Q: What does r2SCAN+rVV10 give for LaI3 (P63/m)?
A: The magnetic moment is 0.00 μ_B/atom.

Task: estimate the optB86b-vdW result for HgGa₂Te₂Cl₄ (P2/m).
Answer: magnetic moment 0.00 μ_B/atom

Task: estimate the r2SCAN meta-GGA result for NaTmPb₂ (P4/mmm) (remark: 4f moments left out).
Answer: magnetic moment 0.00 μ_B/atom

Task: estimate the r2SCAN meta-GGA result for MnRhAs (P4/nmm).
Answer: magnetic moment 1.19 μ_B/atom